Computed values

According to r2SCAN, a Zn atom (bonded to 4 O; 3.43 Å from the defect) at an O vacancy holding two H (charge 0; as two H on metals; the missing O was bonded to 1 In and 2 Ga; nearest metals Ga at 1.6 Å, In at 2.2 Å, Ga at 2.5 Å, Zn at 2.9 Å and Ga at 3.6 Å) in low-density amorphous InGaZnO4 (5.53 g/cm³) (remark: not checked against measurements; a learned potential made the glass; with the core hole its sign may differ) has a Zn 1s binding energy shift in the initial-state approximation, relative to the Zn mean in the pristine film of 0.07 eV and a change in the atom's initial-state Zn 1s binding energy on introducing the defect of 0.06 eV.
According to r2SCAN, a Zn atom (bonded to 4 O; 3.03 Å from the defect) at interstitial H (charge +1; as a hydroxyl; nearest metals Zn at 2.3 Å, Zn at 2.4 Å, In at 2.4 Å, Zn at 2.4 Å and In at 2.8 Å) in a-InZnO (In:Zn = 1:2) (remark: not checked against measurements; a learned potential made the glass; without the cell's charged background, about 0.2 eV higher per unit of positive charge; with the core hole its sign may differ) has a Zn 1s binding energy shift in the initial-state approximation, relative to the Zn mean in the pristine film of 0.31 eV and a change in the atom's initial-state Zn 1s binding energy on introducing the defect of 0.01 eV.
At the r2SCAN level, a Zn atom (bonded to 4 O; 3.88 Å from the defect) at interstitial H (charge -1; as H on metal; nearest metals Ga at 1.6 Å, Zn at 1.9 Å, Zn at 2.6 Å, Ga at 2.7 Å and Ga at 3.1 Å) in a-InGaZnO (In:Ga:Zn = 1:3:6) (remark: not checked against measurements; a learned potential made the glass; usually not the lowest form at this charge; without the cell's charged background, about 0.2 eV higher per unit of positive charge; with the core hole its sign may differ) shows a Zn 1s binding energy shift in the initial-state approximation, relative to the Zn mean in the pristine film of -0.52 eV and a change in the atom's initial-state Zn 1s binding energy on introducing the defect of 0.14 eV.
According to r2SCAN, a Zn atom (bonded to 4 O; to 5 O without the defect; 2.12 Å from the defect) at an O vacancy (charge 0; the missing O was bonded to 4 Zn; nearest metals Zn at 1.7 Å, Zn at 1.8 Å, Zn at 2.0 Å, Zn at 2.1 Å and Zn at 2.8 Å) in amorphous In-Ga-Zn oxide (In:Ga:Zn = 1:1:4) (remark: not checked against measurements; a learned potential made the glass; with the core hole its sign may differ) has a Zn 1s binding energy shift in the initial-state approximation, relative to the Zn mean in the pristine film of 0.62 eV and a change in the atom's initial-state Zn 1s binding energy on introducing the defect of 0.60 eV.